DFT results

* beta-manganese pyrovanadate (C2/m, no. 12), biaxial ε∥ = -2.4%, (001) plane: GAM magnetization M 0.91 Bohr magnetons per atom